formula; symmetry; system; theory; remark; result
Si₃H₈* → SiH₃SiH₂* + SiH₃* on Cp-precovered (1.9 nm⁻²) Ni/Si-terminated NiSi(111); -; 1.54 nm² surface supercell; r2SCAN+rVV10//rev-vdW-DF2; not checked against measurements; reaction energy (each species adsorbed separately) -1.69 eV
amorphous In-Ga oxide (In:Ga = 1:5); -; "Ga atom (bonded to 5 O; 2.99 Å from the defect) at interstitial H (charge -1; as H on metal; nearest metals Ga at 1.6 Å, In at 2.1 Å, Ga at 3.0 Å, Ga at 3.0 Å and Ga at 3.3 Å)"; LAK on r2SCAN geometries; "such values missed their lab check; a learned potential made the glass; usually not the lowest form at this charge"; quadrupole coupling C_Q of ⁷¹Ga 12.2 MHz
dimerized Ge(100) slab (2×1 reconstruction, one terminal H per dimer atom); -; "band of the C-H stretch of CH2 bonded to C and N (the lower in wavenumber of 2 such; one mode per cell) at the reacting site after the step Ge-H* + Hf(NEtMe)4 → Ge-NEtMe* + HfH(NEtMe)3, 1.3 nm² supercell"; rev-vdW-DF2; the product may have lower forms; mean length of the stretching bonds 1.116 Å
initially bare m-HfO₂(1̄11) in which O has been exchanged for S, 5.3 per nm²; -; recoil ejection of HfS3 from the surface, HfS₃ kicked as a unit along the outward surface normal, shared ligands included, bound by 3 Hf-O and 5 S-Hf bonds, Hf 1.44 Å below the topmost atom, 1.31 nm² supercell, T = 0 K; PBEsol on r2SCAN geometries; not checked against measurements; frozen-atom removal energy (to take neutral HfS3 far away with every atom frozen) 17.15 eV
4H-carborundum; -; tantalum-on-silicon substitution (Ta_{Si}), 4H polytype, charge -1, spin 1, on the quasi-cubic site of Si, about C3v symmetry, nucleus: Si with 4 C at 1.86 to 1.91 Å, 3.31 Å from the atom with the most spin, mean of 3 alike; HSE06; the isotropic part lacks core polarization; "isotropic ²⁹Si hyperfine coupling a -24.5 MHz; axial ²⁹Si hyperfine coupling b (A∥ = a + 2b) -0.74 MHz"
SiH₃CH₃* → SiH₂CH₃* + H* on Br-precovered, Si-terminated tetragonal MoSi₂(112) (6.5 Br/nm²); -; 1.24 nm² surface supercell; rev-vdW-DF2; "not checked against measurements; the surface itself rearranges; the layer rearranges into a higher form than its reference, and a lower one may exist; the layer has a lower arrangement that the search missed"; reaction energy (each species adsorbed separately) -0.03 eV
interstitial C near the interface between nitrided SiO₂ and the polar faces of 4H-SiC; -; 1.8 Å into the amorphous SiO2 from interface 1, the Si face, (0001), of 4H-SiC against nitrided SiO2, bonded to 1 C + 1 H at charge +2, bonded to 1 C + 2 Si at charge -2, Fermi level at the VBM of 4H-SiC, against graphite; r²SCAN; "one site in one model; its rebonding leaves an atom further out short of a bond; the defect moves or rebonds away from this site; not converged with the cell's size; not checked against measurements"; formation energy (charge +2) -0.29 eV
clean Cu(111) surface; -; "C atom (bonded to 3 H and C; one of 12 alike) of intact adsorbed Hf(OtBu)4, adsorbate coverage of 0.67 per nm²"; r2SCAN on r2SCAN+rVV10 geometries; a charge-transfer final state, so the main line may lie higher; "Bader charge of C (with the core hole, counting its charge) -1.12 e; adsorbate's gain of Bader electrons with the core hole (which overstates the charge transfer) 0.45"
reaction W((CH3)3CN)2(N(CH3)2)2(g) + 3 H2(g) → W(s) + 4 HCN(g) + 8 CH4(g); -; -; ωB97M(2) with measured sublimation enthalpies; the same calculation in ωB97M-V missed its lab check; reaction enthalpy at 298 K 1.60 eV
interstitial-type O defect near the boundary of non-crystalline Al₂O₃ on non-crystalline In₃GaZn₂O₈; -; 2.3 Å into a-Al₂O₃ from interface 1, q = +2: 2 O neighbours, q = -2: 1 Al + 1 In + 1 Zn neighbours; r²SCAN; "one site in one model; one charge is only metastable; the glass itself may hold the carrier; the defect moves or rebonds away from this site; its depth differs with its charge; the same calculation in HSE06 missed its lab check"; transition level above valence band of amorphous In3GaZn2O8 (+1/0) 0.15 eV
ordered Hf₀.₅Zr₀.₅O₂; Pc; carbon–scandium defect pair (C_{O}–Sc_{Hf}), polar orthorhombic phase, Hf and Zr in alternate (001) planes, charge +2, spin 1/2, on the O site with 1 Hf and 2 Zr at a mean 2.11 Å, about C1 symmetry, nucleus: Hf with 7 O at 2.02 to 2.30 Å and 1 C at 2.66 Å, 2.66 Å from the atom with the most spin; HSE06; the isotropic part lacks core polarization; "isotropic ¹⁷⁷Hf hyperfine coupling a 7.21 MHz; axial ¹⁷⁷Hf hyperfine coupling b (A∥ = a + 2b) 0.38 MHz"
amorphous In-Ga-Zn oxide (In:Ga:Zn = 1:3:6); -; O atom (bonded to 1 In, 1 Ga and 2 Zn at 1.86 to 2.21 Å), defect-free, quenched sample 6; r²SCAN; "such values missed their lab check; a learned potential made the glass"; "quadrupole coupling C_Q of ¹⁷O 1.53 MHz; field-gradient asymmetry η 0.47"
diamond (carbon); -; silicon–carbon defect pair (Si_{C}–Cᵢ), lowest formation energy configuration for each q; r²SCAN; -; "relaxation volume (charge +1, Fermi level at the valence band top) 19.5 Å³; relaxation volume (charge +1, Fermi level at the conduction band bottom) 20.3 Å³; slope of the formation energy with tensile biaxial strain in the (001) plane (charge +1, Fermi level at the valence band top, minimum over orientations) -1143 meV/%; slope of the formation energy with tensile biaxial strain in the (001) plane (charge +1, Fermi level at the valence band top, maximum over orientations) -652 meV/%; slope of the formation energy with tensile strain under uniaxial stress along [110] (charge +1, Fermi level at the valence band top, minimum over orientations) -598 meV/%; slope of the formation energy with tensile strain under uniaxial stress along [110] (charge +1, Fermi level at the valence band top, maximum over orientations) -274 meV/%"
amorphous SiOCN (hydrogen content 11 at.%, cell composition Si₄₀O₄₀N₁₈C₁₀H₁₄); -; reaction Si-C + CH3OH → Si-OCH3 + H-C of one molecule with one Si-C bond, post-reaction structure, single representative site, starting from Si-C length 1.84 Å, attacked Si coordination 1 O + 3 C, leaving C coordination 2 H + 2 Si, angles at C of 105, 109 and 114 deg to the bond; r2SCAN+rVV10; the glass is a bond-switching model; "Bader charge of the attacked Si 2.97 e; Bader charge of the leaving C -0.68 e; Bader charge of the molecule's O -1.41 e; Bader charge of the transferred H 0.03 e"
an N dangling bond (backed by three Ga) with added F near the interface of SiO2 on the polar faces of Al0.25Ga0.75N; -; 1.1 Å into the Al0.25Ga0.75N from interface 2, the N face, (000-1), of Al0.25Ga0.75N against SiO2; TASK; "one site in one model; one charge is only metastable; a lower structure may be missing; the carrier is trapped on other atoms nearby; the same calculation in HSE06 missed its lab check"; transition level above valence band of Al0.25Ga0.75N (+2/+1) -0.93 eV
amorphous In-Ga-Zn oxide (In:Ga:Zn = 2:1:3); -; "O atom (bonded to 2 In and 1 Zn; 1.62 Å from the defect) at interstitial H (charge -1; as a hydroxyl; nearest metals Zn at 2.2 Å, In at 2.4 Å, In at 2.6 Å, Zn at 2.7 Å and Zn at 2.8 Å)"; r²SCAN; "not checked against measurements; a learned potential made the glass; it may ionize in a larger cell; metals trap two of the electrons, and in HSE06 such forms are almost never as stable as charge +1; without the cell's charged background, about 0.2 eV higher per unit of positive charge; with the core hole its sign may differ"; "initial-state O 1s binding-energy shift (relative to its element's mean in the defect-free film) -0.48 eV; initial-state O 1s binding-energy shift (relative to the same atom without the defect) 0.04 eV"
tantalum(III) nitride; P6̄2m; iron-on-tantalum substitution (Fe_{Ta}), lowest-energy inequivalent site; optB86b-vdW on r2SCAN geometries; "not checked against measurements; may not be converged with the cell's size"; solution energy (against bulk Fe and bulk Ta) 2.49 eV
gas-phase dissociative electron attachment e⁻ + MgCpPh → MgCp⁻ + Ph; -; -; r2SCAN-D4//ωB97X-D3(BJ); not checked against measurements; thermochemical threshold energy at 0 K 2.11 eV
the reaction CH3OH* → CH2OH* + H* on Rh(211) precovered with 1.7 (Cp) per nm²; -; 1.78 nm² cell; harmonic transition-state theory on rev-vdW-DF2; "this method missed its lab check on clean surfaces' barriers; the search may have missed a lower arrangement of the layer"; "log10 of the forward rate constant in s⁻¹ (200 °C) 8.3; log10 of the forward rate constant in s⁻¹ (300 °C) 8.9; log10 of the forward rate constant in s⁻¹ (400 °C) 9.4; log10 of the backward rate constant in s⁻¹ (300 °C, per site at unit coverages) 4.9"
In-Ga-Zn oxide (amorphous, 4:1:1 metal atomic ratio); -; "O atom (bonded to 3 In and 1 Ga; 2.81 Å from the defect) at an O vacancy holding one H (charge -1; as H on metal; the missing O was bonded to 3 In; nearest metals In at 2.0 Å, In at 2.1 Å, In at 2.3 Å, In at 3.1 Å and In at 3.3 Å)"; HSE06 on r2SCAN geometries; "such values missed their lab check; a learned potential made the glass; metals trap two of the electrons, and in HSE06 such forms are almost never as stable as charge +1; includes a lasting rearrangement of the glass; the sign means little, as η is near 1"; quadrupole coupling C_Q of ¹⁷O 2.34 MHz
gas-phase reaction MoO(NH₂)₂Cl₂ + NH₃ → MoO(NH₂)₃Cl + HCl; -; -; PW6B95-D3(BJ)//ωB97X-D3(BJ); "the same calculation in ωB97M-V missed its lab check on activation energies; a lower saddle may exist"; transition-state enthalpy at 298 K (relative to the separated reactants, singlet path, step 1 of 2) 43.9 kJ/mol
the aqueous cleavage of the Si-O bond of Si(CH3)2-O in the ring Si(CH3)2O(SiH2O)3 (a cluster model of a low-k organosilicate) by HF; -; 3 further explicit waters, etchant at 1 mol/L, associative path; LC-ωPBE-D3(BJ)/SMD//B3LYP-D4; this method missed its lab check; "Gibbs energy barrier at 25 °C (largest rise from the reactants or any minimum reached first) 99.2 kJ/mol; log10 of the Eyring rate per bond in s⁻¹ (25 °C, 1 mol/L of etchant) -4.6"
a-InGaZnO₄ (low density, 5.24 g/cc); -; "O atom (bonded to 2 Ga and 1 Zn; 3.24 Å from the defect) at an O vacancy (charge +2; the missing O was bonded to 1 In, 1 Ga and 1 Zn; nearest metals Ga at 2.4 Å, In at 2.5 Å, Zn at 2.6 Å, Ga at 2.8 Å and Zn at 3.3 Å)"; HSE06 on r2SCAN geometries; "such values missed their lab check; a learned potential made the glass"; quadrupole coupling C_Q of ¹⁷O 5.83 MHz
In-Ga-Zn oxide (amorphous, 3:2:1 metal atomic ratio); -; "Ga atom (neighbours O at 1.83, 1.85 and 1.91 Å; H at 1.59 Å; nearest metal Zn at 3.08 Å; 1.59 Å from the defect) at interstitial H (charge -1; as H on metal; nearest metals Ga at 1.6 Å, In at 2.3 Å, Zn at 2.7 Å, In at 2.8 Å and In at 3.3 Å)"; r2SCAN ΔSCF; "not checked against measurements; a learned potential made the glass; usually not the lowest form at this charge; without the cell's charged background, about 0.2 eV higher per unit of positive charge"; core-level Ga 2p binding-energy shift (relative to its element's mean in the defect-free film) -0.15 eV